Simulation summary

With LDA+U, we obtain for TiZrPb2O6 [Amm2] an electron effective mass of 0.35 m_e.
Calculations on PbTiBr6 [R3] with PBE+D3(BJ) (remark: doubtful) yield an electron effective mass of 4.59 m_e.
With rev-vdW-DF2, we obtain for Na4Br3Cl [Pm-3m] (at 1 GPa) an electron effective mass of 0.32 m_e.
With LDA (VWN), we obtain for a sheet of Pb2SSe (+2% biaxial strain in its plane) an electron effective mass of 0.16 m_e.
Calculations on Ga6AlP2As5 [R3m] (+1% uniaxial strain along [0001]) with DFT (PBEsol) yield an electron effective mass of 0.06 m_e.
With LDA+U, we obtain for Pb2TiSnO6 [Amm2] an electron effective mass of 0.48 m_e.
With DFT (PBE), we obtain for a 2D sheet of SnZrS4 (remark: doubtful: the gap is so narrow that the bands may be inverted) an electron effective mass of 0.38 m_e.
With GLLB-SC, we obtain for GaInCdSe4 [I-4] (-3% biaxial strain in the (110) plane) an electron effective mass of 0.15 m_e.
Calculations on InRbCs2F6 [Fm-3m] with PBE+D3(BJ) yield an electron effective mass of 0.51 m_e.
Calculations on CdPbSSe [R3m] (at 4 GPa) with DFT (PBEsol) yield an electron effective mass of 0.21 m_e.
Experimentally, unstrained ZnO (phase not stated) has an electron mass of 0.27 m_e (4 K). With GLLB-SC, we obtain for rock-salt ZnO [Fm-3m] (-0.8% biaxial strain in the (001) plane) an electron effective mass of 0.23 m_e.
Calculations on NbTaO5 [P21/m] with DFT (PBEsol) yield an electron effective mass of 0.57 m_e.
With PBEsol+SOC, we obtain for AlGaP2 [R3m] (at 1.5 GPa) (remark: doubtful: the k-points may have missed a band edge, or a crossing of bands) an electron effective mass of 0.38 m_e.
Calculations on a 2D sheet of W2SSe3 with r2SCAN meta-GGA yield an electron effective mass of 0.33 m_e.
Calculations on Zn3Mg2O5 [Cm] (+2.4% biaxial strain in the (001) plane, other dimensions held) with DFT (PBEsol) yield an electron effective mass of 0.22 m_e.
Calculations on cubic perovskite ZrCaO3 (on the lattice of SrZrO3) with revPBE yield an electron effective mass of 0.55 m_e.
Calculations on PbMg2Se2S [Cmc21] with MS2 yield an electron effective mass of 0.96 m_e.
With DFT (PBE), we obtain for rock-salt SrS (at 1.5 GPa) an electron effective mass of 0.42 m_e.
As measured, TiO2 (anatase, I41/amd) at ambient pressure has an electron mass of 1 m_e (single crystal). Calculations on rutile TiO2 [P42/mnm] (at 4.5 GPa) with DFT (PBE) (remark: doubtful) yield an electron effective mass of 0.87 m_e.
With PBE+D3(BJ), we obtain for Al4TeSe2S [P3] (+2% biaxial strain in the (0001) plane, other dimensions held) an electron effective mass of 0.47 m_e.
With r2SCAN meta-GGA, we obtain for Sc2BN3 [P3m1] an electron effective mass of 0.28 m_e.
Calculations on TiSi4C5 [P3m1] with GFN1-xTB (tight binding) yield an electron effective mass of 2.24 m_e.
With GLLB-SC, we obtain for Sn3Ge3N8 [C2] (+1% uniaxial strain along [100], other dimensions held) an electron effective mass of 0.15 m_e.
Calculations on YAgSTe [Pmm2] with DFT (PBEsol) (remark: doubtful: the gap is so narrow that the bands may be inverted) yield an electron effective mass of 0.42 m_e.
Calculations on Sc2BiLaO6 [I-42m] with DFT (PBEsol) yield an electron effective mass of 0.43 m_e.
Calculations on Pb2RbCsBr6 [P4/mmm] with PBE+D3(BJ) yield an electron effective mass of 0.20 m_e.
Calculations on Mo2W2Se7Te [Cm] with r2SCAN+rVV10 (remark: doubtful) yield an electron effective mass of 0.59 m_e.
Calculations on Zn4S2SeTe [R3m] with DFT (PBE) (remark: doubtful: the gap is so narrow that the bands may be inverted) yield an electron effective mass of 0.10 m_e.
Calculations on Na2CaSiO4 [I-42m] with r2SCAN+rVV10 yield an electron effective mass of 0.47 m_e.
With AM05, we obtain for HfSi5N8 [Pm] (on the lattice of GeSi5N8) (remark: doubtful) an electron effective mass of 0.90 m_e.
With r2SCAN meta-GGA, we obtain for Al5P2As3 [Imm2] (remark: doubtful) an electron effective mass of 0.33 m_e.
Calculations on a 2D sheet of MoWO6 with DFT (PBEsol) (remark: doubtful) yield an electron effective mass of 0.56 m_e.